We ran transition-state theory on PBEsol with r2SCAN+rVV10's prefactor on an isolated Zn adatom at the B-type step (triangular microfacet) on Au(111) (remark: the same calculation in r2SCAN+rVV10 missed its lab check on barriers; only a scale, as the barrier is under 3 kT) and found that its step-down hop rate per path at 400 °C is 1.3e+11 s⁻¹. When an Nb self-adatom at a close-packed step on Nb(110) is calculated with transition-state theory on PBEsol (remark: the same calculation in r2SCAN+rVV10 missed its lab check on barriers), the step-down hop rate per path at 25 °C is 2.7e-15 s⁻¹, the step-down hop rate per path at 100 °C is 7.2e-10 s⁻¹, the step-down hop rate per path at 250 °C is 0.0011 s⁻¹ and the step-down hop rate per path at 400 °C is 2.9 s⁻¹. We ran transition-state theory on RPBE with r2SCAN+rVV10's prefactor on a single Pd adatom at a close-packed step of Al(100) (remark: the same calculation in r2SCAN+rVV10 missed its lab check on barriers) and found that its step-down hop rate per path at 25 °C is 9.9e-07 s⁻¹, its step-down hop rate per path at 100 °C is 0.0052 s⁻¹, its step-down hop rate per path at 250 °C is 90 s⁻¹ and its step-down hop rate per path at 400 °C is 20000 s⁻¹. We ran transition-state theory on PBEsol on an isolated Fe adatom at the B-type step (triangular microfacet) on Pd(111) (remark: the same calculation in r2SCAN+rVV10 missed its lab check on barriers; the adatom is metastable, as it's lower once it enters or rearranges the surface) and found that its step-down hop rate per path at 25 °C is 0.043 s⁻¹, its step-down hop rate per path at 100 °C is 26 s⁻¹, its step-down hop rate per path at 250 °C is 39000 s⁻¹ and its step-down hop rate per path at 400 °C is 2.3e+06 s⁻¹. We ran transition-state theory on PBEsol with r2SCAN+rVV10's prefactor on an isolated Cu adatom at the A step of stepped Ag(111) (square microfacet) (remark: the same calculation in r2SCAN+rVV10 missed its lab check on barriers) and found that its step-down hop rate per path at 25 °C is 2000 s⁻¹, its step-down hop rate per path at 100 °C is 130000 s⁻¹, its step-down hop rate per path at 250 °C is 1.6e+07 s⁻¹ and its step-down hop rate per path at 400 °C is 2.2e+08 s⁻¹. We ran transition-state theory on RPBE with r2SCAN+rVV10's prefactor on an isolated Au adatom at the A step of stepped Re(0001) (square microfacet) (remark: the same calculation in r2SCAN+rVV10 missed its lab check on barriers) and found that its step-down hop rate per path at 25 °C is 3.8e+10 s⁻¹. We ran transition-state theory on RPBE with PBEsol's prefactor on an isolated Cu adatom at the B-type step (triangular microfacet) on Zr(0001) (remark: the same calculation in r2SCAN+rVV10 missed its lab check on barriers; the program warned about an electronic state; the slab's magnetism may be an artefact) and found that its step-down hop rate per path at 25 °C is 24 s⁻¹, its step-down hop rate per path at 100 °C is 3800 s⁻¹, its step-down hop rate per path at 250 °C is 1.2e+06 s⁻¹ and its step-down hop rate per path at 400 °C is 3e+07 s⁻¹. When a single Hf adatom at an A step (with a square microfacet) of Hf(0001) is calculated with transition-state theory on RPBE with PBEsol's prefactor (remark: the same calculation in r2SCAN+rVV10 missed its lab check on barriers; the slab's magnetism may be an artefact), the step-down hop rate per path at 25 °C is 3.5e-16 s⁻¹, the step-down hop rate per path at 100 °C is 1.2e-10 s⁻¹, the step-down hop rate per path at 250 °C is 0.00025 s⁻¹ and the step-down hop rate per path at 400 °C is 0.80 s⁻¹. When a single Ti adatom at an A step (with a square microfacet) of Os(0001) is calculated with transition-state theory on RPBE with r2SCAN+rVV10's prefactor (remark: the same calculation in r2SCAN+rVV10 missed its lab check on barriers), the step-down hop rate per path at 25 °C is 150 s⁻¹, the step-down hop rate per path at 100 °C is 19000 s⁻¹, the step-down hop rate per path at 250 °C is 4.7e+06 s⁻¹ and the step-down hop rate per path at 400 °C is 1e+08 s⁻¹. We ran transition-state theory on RPBE with PBEsol's prefactor on a single Pt adatom at a B step (with a triangular microfacet) of Rh(111) (remark: the same calculation in r2SCAN+rVV10 missed its lab check on barriers) and found that its step-down hop rate per path at 25 °C is 34000 s⁻¹, its step-down hop rate per path at 100 °C is 1.1e+06 s⁻¹, its step-down hop rate per path at 250 °C is 6.3e+07 s⁻¹ and its step-down hop rate per path at 400 °C is 5.8e+08 s⁻¹. We ran transition-state theory on PBEsol on a single Hf adatom at a close-packed step of V(110) (remark: the same calculation in r2SCAN+rVV10 missed its lab check on barriers) and found that its step-down hop rate per path at 25 °C is 9.8e-11 s⁻¹, its step-down hop rate per path at 100 °C is 2.7e-06 s⁻¹, its step-down hop rate per path at 250 °C is 0.31 s⁻¹ and its step-down hop rate per path at 400 °C is 190 s⁻¹. We ran transition-state theory on r2SCAN+rVV10 with PBEsol's prefactor on a single adsorbed Ru atom at a B step on Ru(0001) with a triangular microfacet and an ordered Ta in every third edge site (remark: this method missed its lab check on barriers; the program warned about an electronic state; the slab's magnetism may be an artefact; the added element's arrangement is assumed) and found that its step-down hop rate per path at 25 °C is 0.00054 s⁻¹, its step-down hop rate per path at 100 °C is 0.79 s⁻¹, its step-down hop rate per path at 250 °C is 3200 s⁻¹ and its step-down hop rate per path at 400 °C is 320000 s⁻¹. When a single Pd adatom at a B step (with a triangular microfacet) of Ir(111) is calculated with transition-state theory on PBEsol with r2SCAN+rVV10's prefactor (remark: the same calculation in r2SCAN+rVV10 missed its lab check on barriers), the step-down hop rate per path at 25 °C is 980 s⁻¹, the step-down hop rate per path at 100 °C is 71000 s⁻¹, the step-down hop rate per path at 250 °C is 9.3e+06 s⁻¹ and the step-down hop rate per path at 400 °C is 1.4e+08 s⁻¹. When a single Zr adatom at a close-packed step of Cu(100) is calculated with transition-state theory on PBEsol with r2SCAN+rVV10's prefactor (remark: the same calculation in r2SCAN+rVV10 missed its lab check on barriers; the adatom is metastable, as it's lower once it enters or rearranges the surface), the step-down hop rate per path at 25 °C is 3.7e-12 s⁻¹, the step-down hop rate per path at 100 °C is 2.5e-07 s⁻¹, the step-down hop rate per path at 250 °C is 0.079 s⁻¹ and the step-down hop rate per path at 400 °C is 89 s⁻¹. We ran transition-state theory on RPBE with r2SCAN+rVV10's prefactor on an isolated Cu adatom at the B-type step (triangular microfacet) on Mg(0001) (remark: the same calculation in r2SCAN+rVV10 missed its lab check on barriers; the adatom is metastable, as it's lower once it enters or rearranges the surface) and found that its step-down hop rate per path at 25 °C is 1.6e+08 s⁻¹, its step-down hop rate per path at 100 °C is 1.1e+09 s⁻¹, its step-down hop rate per path at 250 °C is 1e+10 s⁻¹ and its step-down hop rate per path at 400 °C is 3.5e+10 s⁻¹. When a single Zr adatom at an A step (with a square microfacet) of Ni(111) is calculated with transition-state theory on RPBE (remark: the same calculation in r2SCAN+rVV10 missed its lab check on barriers), the step-down hop rate per path at 25 °C is 0.0020 s⁻¹, the step-down hop rate per path at 100 °C is 1.8 s⁻¹, the step-down hop rate per path at 250 °C is 4200 s⁻¹ and the step-down hop rate per path at 400 °C is 310000 s⁻¹.